compound	case	theory	remark	core-level O 1s binding energy (from the Fermi level, calibrated to one measured line) [eV]
amorphous HfO2 sandwiched between TaN(001) electrodes	O atom (bonded to 4 Hf at 2.12 to 2.29 Å; 4.1 Å into the amorphous HfO2 from the electrode's outer plane) in a stack	PBEsol ΔSCF on r2SCAN geometries	atoms' shifts narrowly missed their lab check; one small model of the interface; the oxide's binding energies are probably too high	531.76